DFT results

At the r2SCAN with hybrid band edges level, the a-Al0.7B0.3O1.29N0.14/GaN interface (remark: a learned potential made the glass) shows a valence band offset (barrier for holes) of 0.914 eV.